Computed values

DFT-PBEsol run on Ta5Nb3C4 (Cm), neutral C vacancy (next to 3 Nb and 3 Ta), 36-atom cell finished: density of states within about 0.4 eV of the Fermi level = 0.450 states/eV per atom
DFT-r2SCAN run on (101̄1) D019 Fe₃Ge surface (P6₃/mmc), 6.0-Å-thick slab finished: net moment = 2.10 μB per atom
DFT-PBEsol run on FeRh2Co (I-4m2) finished: density of states within about 0.2 eV of the Fermi level = 1.416 states/eV per atom, mean Fermi velocity = 2.551 10⁵ m/s, spin polarisation near the Fermi level = 10.71 %, shear modulus (Hill average) = 114.9 GPa, Young's modulus (Hill average) = 294.2 GPa, elastic constant C11 = 315.0 GPa
SevenNet-0 (machine-learned potential) run on MnPt₄Co₄ (I4/mmm) finished: elastic constant C44 = 69.58 GPa, highest zone-centre vibration of the computed cell = 223.0 cm⁻¹, Poisson's ratio (Hill average) = 0.370, longitudinal speed of sound in a polycrystal = 4.195 km/s, transverse speed of sound in a polycrystal = 1.904 km/s, elastic Debye temperature = 269.1 K
DFT-r2SCAN run on (010) Cs₂WO₂F₄ surface (C2/m), 9.2-Å-thick slab finished: surface energy = 0.25 J/m²
r²SCAN+D3(BJ) run on K4AuCuAs2 (C2/m), Hg substituting for Au, 1 in 4 (remark: doubtful: the moment doesn't fit the electron count, so bands are partly filled on this k-mesh) finished: net spin moment of the cell = 0.750 μB, largest spin moment on one atom = 0.072 μB
DFT-r2SCAN run on SnGe₅ (P3m1), neutral germanium vacancy (site 7 of 10), 48 atoms per supercell finished: mean outward shift of the defect site's first shell of neighbours = -0.050 Å, largest shift of a host atom = 0.384 Å
DFT-r2SCAN run on Au3In (Pm-3m), neutral Au vacancy, 32-atom cell finished: density of states within about 0.4 eV of the Fermi level = 0.329 states/eV per atom
r²SCAN+D3(BJ)-ATM+SOC run on Hf3Rh2PdGaAl2 (Amm2), (010) surface, 6.2 Å film (remark: doubtful: it includes the strain energy of another functional's geometry) finished: surface energy = 2.55 J/m²
DFT-PBEsol run on Cs4NiAs2 (R-3m), neutral Cs vacancy (4-fold site), 28-atom cell finished: net spin moment of the cell = 7 μB, largest spin moment on one atom = 0.809 μB
optB88-vdW run on Au₃In₅Sn (P3m1), neutral indium vacancy (site 4 of 5), supercell size: 36 atoms, reference: pure elements (remark: doubtful: it includes the strain energy of another functional's geometry) finished: defect formation energy = 0.62 eV
DFT-PBEsol run on BaIn₂O₄ (Fd3̄m) finished: shear modulus (Hill average) = 23.90 GPa, Young's modulus (Hill average) = 67.14 GPa, elastic constant C11 = 131.3 GPa, elastic constant C12 = 110.6 GPa, elastic constant C44 = 41.37 GPa, Poisson's ratio (Hill average) = 0.405
HISS run on Ge₃Si₂C (P3m1), silicon-site gallium (site 1 of 2), 1-in-18 replacement finished: density of states within about 0.4 eV of the Fermi level = 0.049 states/eV per atom
DFT-PBEsol run on Cs2U2O6BrCl (Pm) finished: energy of formation = -2.73 eV per atom
r²SCAN+SOC run on Ca₃SiO₅ (P6₃mc), silicon-site aluminum, 1-in-4 replacement (remark: doubtful) finished: substitution energy = 1.98 eV
vdW-DF-C09 run on Ni₈Sb (I4/mmm) (remark: doubtful: it includes the strain energy of another functional's geometry) finished: energy of formation = 0.01 eV per atom
DFT-r2SCAN run on PtAu₃Ag₄ (P1̄), neutral silver vacancy (next to 6 Ag, 5 Au and 1 Pt), supercell size: 32 atoms, reference: pure elements finished: defect formation energy = 0.67 eV
SevenNet-l3i5 (machine-learned potential) run on LaScNiP₂ (P6₃mc), neutral nickel vacancy, supercell size: 30 atoms, reference: pure elements finished: defect formation energy = 0.86 eV
HISS run on GaAl₃PAs₃ (P3m1), neutral antisite phosphorus on the gallium sublattice, 32 atoms per supercell finished: calculated widest gap near the Fermi level = 0.438 eV, calculated gap between filled and empty levels = 0.331 eV
DFT-r2SCAN run on Co₂Ni₂Cu₃ (R3̄m), nickel-site platinum, doped with 25% platinum finished: density of states within about 0.4 eV of the Fermi level = 0.723 states/eV per atom, spin polarisation near the Fermi level = -61.53 %, net spin moment of the cell = 9.633 μB, largest spin moment on one atom = 1.966 μB
DD-r²SCANH run on Ga₂AlAs₃ (R3) finished: calculated widest gap near the Fermi level = 1.648 eV, calculated gap between filled and empty levels = 1.648 eV
DFT-r2SCAN run on (010) MgY₂Te₄ surface (C2/m), 8.5-Å-thick slab finished: calculated smallest direct gap = 2.151 eV
DFT (LDA) run on MgLa2Ga2 (P4/mbm), Zn substituting for Ga, 1 in 12 (remark: doubtful: the cell isn't fully relaxed) finished: substitution energy = 0.67 eV
SOGGA run on Nb₄W₃Mo₄ (C2/m) finished: density of states within about 0.4 eV of the Fermi level = 0.547 states/eV per atom
SevenNet-0 (machine-learned potential) run on Ag3SeF2 (Immm), (010) surface, 10.3 Å film finished: surface energy = 0.22 J/m²
DFT-r2SCAN run on hcp Fe (P63/mmc), Ga substituting for Fe, 1 in 36 (remark: doubtful: the cells may be in different spin or electronic states, so their differences needn't come from the stated change) finished: mean distance from the doped site to its 12 nearest neighbours = 2.597 Å
DFT-r2SCAN run on PdAgS₄ (P2/c), neutral antisite sulfur on the palladium sublattice, supercell size: 24 atoms, reference: pure elements (remark: doubtful: the cell's symmetry or starting geometry may have kept it from a lower structure) finished: defect formation energy = 1.82 eV
revTPSS run on (112̄0) ordered MgSe₀.₅Te₀.₅ surface (R3m), 19.7-Å-thick slab finished: electron affinity = 3.39 eV
PET-MAD-S 1.6 (machine-learned potential) run on ZrTaSi (P4/nmm), (100) surface, 5.7 Å film finished: surface energy = 2.47 J/m²
DFT-PBEsol run on (100) LaRh₂Si₂ surface (I4/mmm), 6.1-Å-thick slab finished: work function = 3.95 eV
MS-PBEl run on Ti₄Mo₃Al₉ (P4/mmm), neutral titanium vacancy (site 3 of 3), 32 atoms per supercell finished: density of states within about 0.4 eV of the Fermi level = 0.595 states/eV per atom
DFT-r2SCAN run on thortveitite-type In₂Ge₂O₇, germanium-site lead, 1-in-6 replacement finished: calculated widest gap near the Fermi level = 2.199 eV, calculated gap between filled and empty levels = 2.199 eV [measured: undoped In2Ge2O7 (C2/m): band gap 4.43 eV]